Calculated properties

Crystal & Symmetry & Case & Theory & Remark & Hole mass (harmonic mean over directions) [m_e] \\
\hline
R-Nb2O5 & C2/m & -0.75% biaxial strain in the (100) plane & r²SCAN & - & 1.913 \\
C₄H₅NO₃ & No. 19 & at 2 GPa & r2SCAN+D3(BJ) & doubtful & 5.688 \\
C₄Cl₆Ge₂O₄Ru & No. 14 & at 2 GPa & r2SCAN+D3(BJ) & doubtful & 3.357 \\
C2H3InClN & P21/m & at 0.5 GPa & optB88-vdW & - & 0.114 \\
Mg₂HfZrN₄ & No. 10 & under biaxial strain of +1% in the (001) plane & MGGAC & - & 0.507 \\
C₃₂H₃₄N₂O₂S₂ & No. 2 & - & r2SCAN+D3(BJ) & doubtful & 5.606 \\
C₁₆H₄Cl₄N₄ & No. 2 & at 4 GPa & SG4 & doubtful & 1.521 \\
RbLiH₂Br₂Cl₂ & No. 5 & +2.4% strain along [010], no Poisson relaxation & DFT-LDA & - & 1.661 \\